Task: estimate the r²SCAN result for 6H-SiC(0001) covered by TaC.
Answer: interface energy 1.89 J/m²

Task: estimate the r²SCAN result for ZnO(000-1) covered by Ta2Ni.
Answer: interface energy -1.49 J/m²

Task: estimate the r²SCAN result for InAs(110) covered by Zr.
Answer: interface energy -1.55 J/m²

Q: What does r²SCAN give for Si(110) covered by Nb?
A: The interface energy is -0.14 J/m².